Simulation summary

| compound | case | theory | remark | result |
|---|---|---|---|---|
| substrate-free HfO2 film with a thickness of 6 cation layers, cut parallel to the (111) plane of the polar Pca21 crystal | polar axis [001], 1×2 slab with 2 OH⁻ added to the positively poled face and 2 H⁺ to the negatively poled face, 2 Hf replaced by La and 1 O removed per 90 Å² cell, La in the outermost cation layer of the negatively poled face | LDA on r²SCAN+rVV10 geometries | not checked against measurements; includes a lasting rearrangement of the host | solution energy E_sol of La from hexagonal La2O3, with release of monoclinic HfO2 -1.123 eV per La |
| a free-standing (111) film of 6 cation layers cut from polar orthorhombic (Pca21) ZrO2 | polar axis c, 1×2 cell, with 2 × (OH⁻ added on the positive face and H⁺ added on the negative face), doped with 2 La for Zr and 1 O vacancy per 92 Å² cell, dopants in the middle layers | one-shot HSE06 on r²SCAN+rVV10 orbitals and geometries | not checked against measurements | solution energy E_sol of La from hexagonal La2O3, with release of monoclinic ZrO2 0.523 eV per La |
| unsupported (101) thin film of I41/amd anatase TiO2 with a thickness of 6 metal-atom layers | 2×1 cell with bare faces: 2 La substituted for Ti, 1 V_O, 39 Å² cell, dopant layer = 2nd cation layer from the surface | r²SCAN on r²SCAN+rVV10 geometries | not checked against measurements | solution energy (taking up hexagonal La2O3 and giving off rutile TiO2) 0.432 eV per La; change in the vacuum level difference across the slab relative to the undoped slab (surface closer to the dopants minus surface farther away) -0.33 eV |